Compound; Symmetry; System; Theory; Remark; Result
monoclinic As₄HfNi₄TiZr; Pm; -; BEEF-vdW; doubtful: the average over energy may be far from the value at the Fermi level itself, and can even change the other way; mean density of states in a window of roughly ±0.4 eV centred on EF 0.418 states/eV per atom
rhombohedral BiFeO3; R3c; Ag substituting for Fe, 1 in 8; r²SCAN; -; "net spin magnetization integrated over the cell 3 μ_B; largest atomic spin magnetic moment 3.884 μ_B"
Pd3Au8; C2/m; (100) surface, 8.6 Å film; HSE; -; mean density of states in a window of roughly ±0.2 eV centred on EF 0.218 states/eV per atom
trigonal BV₂; P3̄m1; -; GGA-PBEsol; -; mean density of states in a window of roughly ±0.4 eV centred on EF 0.746 states/eV per atom
rock-salt CTi; -; -; MVS; -; mean density of states in a window of roughly ±0.4 eV centred on EF 0.133 states/eV per atom
monoclinic Br₂Ti; C2/m; 2D form, 1L; r²SCAN+D3(BJ); -; "mean nearest-neighbour (NN) spacing 2.591 angstrom; thickness d from the bottommost to the topmost atom 3.784 angstrom; a 3.411 angstrom; length of lattice vector b 6.165 angstrom"
titanite-type CaGe₂O₅; C2/c; magnesium at the germanium position (4-fold site), with 12.5% magnesium; r²SCAN+D3(BJ)-ATM; -; "net spin magnetization integrated over the cell 2 μ_B; largest atomic spin magnetic moment 0.504 μ_B"
cubic GeIrLa; P2₁3; (001) facet, 6.5 Å slab; MS-PBEl; -; mean density of states in a window of roughly ±0.2 eV centred on EF 0.715 states/eV per atom
hexagonal AlPt₂SiZn₄; P6̄m2; (112̄0) facet, 6.3 Å slab; EV93; -; work function φ 4.20 eV
orthorhombic TaW₃; Immm; (010) facet, 9.0 Å slab; MACE-MPA-0 (machine-learned potential); -; specific surface energy 3.16 J m⁻²
In3Ga3Al2P8; Pmm2; Si substituting for P (next to 1 Al, 1 Ga and 2 In), 1 in 16; HSE; -; "theoretical largest eigenvalue gap in the neighborhood of the Fermi level 1.469 eV; theoretical HOMO-LUMO gap 0.000 eV"
La2ScZn; P4mm; (110) surface, 10.0 Å film; LDA; -; mean density of states in a window of roughly ±0.2 eV centred on EF 1.374 states/eV per atom
tetragonal FeO₆Pb₂Ta; I4/m; (100) facet, 11.2 Å slab; rMS-RPBEl; not the ground state; valence band maximum below the vacuum level 5.02 eV
cubic CoPSe; P2₁3; (001) facet, 5.5 Å slab; HSE; -; conduction band minimum below the vacuum level 4.60 eV
hexagonal Ge₃Ti₅; P6₃/mcm; tungsten at the titanium position (8-fold site), 1-in-20 replacement; r²SCAN; -; mean density of states in a window of roughly ±0.4 eV centred on EF 0.678 states/eV per atom
trigonal C₂CsPtRb; P3m1; -; GGA-PBEsol; -; bulk modulus 39 GPa
tetragonal As₂LaNi; P4/nmm; (100) facet, 7.9 Å slab; BLYP; -; work function φ 3.02 eV
trigonal Ga₃Ge₂O₁₄Pb₃Sb; P321; -; r²SCAN; -; "theoretical largest eigenvalue gap in the neighborhood of the Fermi level 3.094 eV; theoretical HOMO-LUMO gap 3.094 eV"
monoclinic Ge₇Y₄; P2₁; antimony at the germanium position (site 2 of 7), 1-in-28 replacement; GGA-PBEsol; doubtful: the cells may differ in a second way, such as a distortion that only some of them made, so their differences needn't come from the stated change; substitutional energy 0.38 eV
SrLaAgS2Te; Cmcm; neutral S-on-Ag antisite, 36-atom cell; r²SCAN; -; "average nearest-neighbor outward relaxation at the defect site 0.244 angstrom; max. displacement of host atoms 0.943 angstrom"
tetragonal Al₂AsP; I4̄2d; -; GGA-PBEsol; -; bulk modulus 79 GPa
Zr5Si2As; Fmmm; neutral As vacancy, 32-atom cell; r²SCAN; -; "average nearest-neighbor outward relaxation at the defect site 0.040 angstrom; max. displacement of host atoms 0.075 angstrom"
rhombohedral BaGa₂Ir; R3̄m; (112̄0) facet, 12.8 Å slab; GGA-PBEsol; -; theoretical band-gap energy 0.00 eV
tetragonal MoO₄Zr; I4₁/amd; vanadium at the zirconium position, 1-in-4 replacement; r²SCAN+rVV10; -; "net spin magnetization integrated over the cell 9 μ_B; largest atomic spin magnetic moment 1.605 μ_B"